Relaxed structures from a DFT study of these cases:
- bulk polar (Pca21) HfO2; stress-free
- bulk rock-salt TiN; stress-free
- a shorted capacitor of polar (Pca21) HfO2 (001) between N-ended TiN(111) electrodes; 8 cation planes thick, rock-salt TiN strained to fit the film, abrupt single-domain model

They can include metastable forms, forms that only their symmetry keeps from distorting, and reference structures, such as a clean host or a free molecule. Many lattices were held, and may come from another functional. Learned potentials proposed many of the starting structures, and made any amorphous part.

A periodic stack of film and electrode (48 Hf, 60 N, 96 O and 50 Ti atoms), relaxed in r2SCAN+rVV10 with its third lattice vector free:
254
Lattice="5.2214 0 0 0 15.0354 0 -1.3856 -0.5911 34.8998" pbc="T T T"
Hf 5.006 14.763 0.124
O 0.655 1.498 0.549
O 3.258 0.785 0.615
O 3.526 10.957 0.579
O 0.834 6.554 0.742
O 3.297 5.964 0.837
O 3.974 3.495 0.863
O 4.067 8.519 1.135
O 1.483 9.001 1.087
O 1.347 3.88 1.24
O 1.335 13.764 1.2
O 3.984 13.467 1.325
Hf 0.11 2.605 2.415
Hf 2.839 9.903 2.406
Hf 2.703 4.941 2.48
Hf 0.201 7.567 2.48
Hf 2.753 14.931 2.52
Hf 0.131 12.624 2.672
O 1.938 11.644 2.974
O 4.521 0.815 3.064
O 1.863 1.604 3.059
O 4.532 5.872 3.147
O 4.563 10.864 3.11
O 1.896 6.596 3.234
O 3.784 3.501 3.589
O 1.157 3.92 3.717
O 3.849 8.534 3.689
O 1.25 8.984 3.67
O 3.826 13.552 3.788
O 1.232 14.003 3.757
Hf 5.013 -0.077 5.047
Hf 2.392 2.603 4.968
Hf -0.197 4.942 4.99
Hf 2.42 7.615 5.014
Hf -0.186 9.893 4.987
Hf 2.423 12.602 5.053
O 0.615 11.691 5.511
O 3.228 0.847 5.566
O 0.639 1.647 5.592
O 3.251 5.871 5.614
O 0.642 6.659 5.639
O 3.255 10.863 5.584
O 3.948 3.524 6.172
O 1.344 3.977 6.216
O 3.954 8.544 6.232
O 1.338 9.006 6.225
O 3.938 13.556 6.261
O 1.33 13.996 6.25
Hf 2.755 -0.093 7.531
Hf 0.147 2.606 7.495
Hf 2.759 4.923 7.496
Hf 0.156 7.609 7.525
Hf 2.773 9.926 7.518
Hf 0.147 12.624 7.53
O 1.945 11.693 8.041
O 4.549 0.838 8.056
O 1.928 1.661 8.072
O 4.543 5.86 8.09
O 1.938 6.672 8.096
O 4.556 10.863 8.074
O 3.834 3.531 8.71
O 1.225 3.986 8.726
O 3.848 8.544 8.75
O 1.237 9.004 8.748
O 3.845 13.552 8.754
O 1.232 14.005 8.753
Hf -0.201 -0.1 10.025
Hf 2.408 2.591 9.997
Hf -0.202 4.921 10.001
Hf 2.409 7.622 10.018
Hf -0.202 9.934 10.03
Hf 2.413 12.618 10.029
O 3.215 0.816 10.526
O 0.61 1.677 10.539
O 3.213 10.838 10.54
O 0.606 11.711 10.53
O 3.221 5.848 10.554
O 0.617 6.686 10.569
O 3.941 3.521 11.225
O 1.321 3.987 11.23
O 3.926 8.535 11.265
O 1.325 9.004 11.269
O 3.934 13.54 11.26
O 1.322 14.016 11.259
Hf 2.776 -0.095 12.509
Hf 0.164 2.574 12.492
Hf 2.756 4.921 12.464
Hf 0.155 7.62 12.512
Hf 2.774 9.939 12.535
Hf 0.171 12.622 12.523
O 4.616 0.766 12.924
O 2.008 1.73 12.931
O 4.63 10.786 12.925
O 2.013 11.768 12.93
O 4.587 5.801 12.954
O 1.96 6.697 13.035
O 3.852 3.513 13.728
O 1.279 4.01 13.741
O 3.872 8.505 13.788
O 1.253 9.001 13.775
O 3.89 13.537 13.767
O 1.278 14.05 13.769
Hf 2.403 2.558 14.933
Hf -0.217 4.926 14.863
Hf -0.204 9.985 14.943
Hf -0.205 -0.064 14.959
Hf 2.375 7.595 15.002
Hf 2.413 12.635 14.964
O 0.449 1.883 15.108
O 3.082 10.701 15.114
O 0.474 11.908 15.143
O 3.083 0.666 15.155
O 3.148 5.729 15.294
O 0.439 6.788 15.322
O 3.873 3.569 16.286
O 1.17 4.128 16.306
O 3.884 8.498 16.318
O 1.271 9.093 16.277
O 3.893 13.533 16.302
O 1.286 14.108 16.309
O -0.524 0.676 17.147
O 2.078 1.894 17.1
O -0.507 10.706 17.121
O 2.109 11.917 17.132
Hf 0.169 2.494 17.185
Hf 2.696 5.062 17.239
O 2.05 6.923 17.201
Hf 2.814 10.103 17.19
Hf 0.204 12.521 17.239
Hf 2.804 0.069 17.288
Hf 0.191 7.591 17.322
O -0.694 5.81 17.757
N 0.851 -0.315 19.35
N 3.318 4.126 19.281
N 0.768 8.727 19.309
N 3.431 13.289 19.319
N 3.359 1.162 19.411
N 0.691 2.713 19.358
N 1.031 5.722 19.399
N 3.434 7.334 19.443
N 3.296 10.244 19.39
N 0.714 11.788 19.404
Ti 4.366 5.702 19.781
Ti 1.626 1.212 20.246
Ti 4.301 -0.285 20.263
Ti 4.203 2.717 20.298
Ti 1.639 4.214 20.324
Ti 1.731 7.235 20.327
Ti 4.263 8.753 20.304
Ti 1.576 10.244 20.273
Ti 4.206 11.762 20.263
Ti 1.679 13.257 20.26
N 2.525 -0.297 21.645
N -0.085 1.202 21.633
N 2.508 2.712 21.627
N -0.11 4.23 21.591
N -0.066 7.251 21.639
N -0.099 10.254 21.634
N 2.515 11.765 21.633
N -0.097 13.257 21.649
N 2.521 5.731 21.656
N 2.509 8.758 21.657
Ti 0.799 2.709 22.844
Ti 3.402 4.263 22.807
Ti 0.731 5.742 22.819
Ti 3.402 7.222 22.842
Ti 0.788 8.751 22.849
Ti 3.389 13.25 22.848
Ti 0.787 -0.272 22.853
Ti 3.382 1.226 22.861
Ti 3.398 10.249 22.863
Ti 0.77 11.752 22.866
N 4.266 -0.289 24.038
N 1.649 1.216 24.026
N 4.252 2.732 24.017
N 1.646 4.238 24.013
N 4.253 5.74 24.022
N 1.644 7.227 24.025
N 4.256 8.729 24.032
N 1.638 10.246 24.038
N 4.257 11.748 24.036
N 1.659 13.253 24.037
Ti 2.513 -0.257 25.233
Ti -0.071 1.232 25.206
Ti 2.493 2.711 25.208
Ti -0.112 4.237 25.194
Ti 2.529 5.719 25.221
Ti -0.094 7.236 25.226
Ti 2.506 8.738 25.219
Ti -0.117 10.233 25.215
Ti 2.522 11.742 25.225
Ti -0.078 13.218 25.222
N 3.399 1.237 26.417
N 3.377 4.236 26.444
N 0.771 11.73 26.436
N 0.806 -0.279 26.468
N 0.782 2.723 26.451
N 0.766 5.731 26.454
N 3.377 7.235 26.48
N 0.762 8.728 26.462
N 3.382 10.23 26.459
N 3.387 13.235 26.469
Ti -0.96 2.751 27.64
Ti -0.885 -0.375 27.686
Ti 1.607 4.189 27.747
Ti 1.604 10.237 27.682
Ti 1.642 1.221 27.835
Ti -0.98 5.747 27.783
Ti 1.681 7.225 27.807
Ti -1.001 8.707 27.771
Ti -0.996 11.734 27.772
Ti 1.721 13.292 27.837
N 2.605 -0.183 28.707
N -0.141 1.202 28.727
N 2.575 2.693 28.74
N -0.14 4.281 28.709
N 2.477 5.646 28.738
N 2.48 8.797 28.724
N 2.476 11.713 28.722
N -0.031 13.174 28.664
N -0.031 7.235 28.758
N -0.145 10.238 28.789
Ti 3.693 1.105 30.081
Ti 3.295 4.223 30.341
Ti 0.724 5.738 30.396
Ti 0.728 8.7 30.425
Ti 3.349 10.211 30.359
Ti 0.757 11.943 30.352
N 1.594 10.344 31.037
N -1.143 2.637 31.074
N 1.603 4.202 31.147
N 1.62 7.216 31.126
N -1.026 8.742 31.135
N -0.972 11.748 31.15
N -0.978 5.629 31.192
N 1.616 13.424 31.159
N -1.019 -0.262 31.261
Ti 3.352 13.166 31.935
Ti 0.421 3 32.053
Ti 0.587 -0.366 32.229
Ti 3.381 7.187 32.212
N 1.172 1.375 32.795
O 2.697 5.813 33.487
O -0.404 7.645 33.545
O 2.349 8.353 33.482
O -0.316 13.633 33.486
O -0.133 3.586 33.68
O 2.398 13.087 33.66
O -0.464 10.867 34.49
Hf 1.249 7.014 34.674
Hf 3.807 9.111 34.682
Hf 3.601 4.565 34.837
Hf 0.937 1.916 34.876
Hf 1.136 11.957 34.853
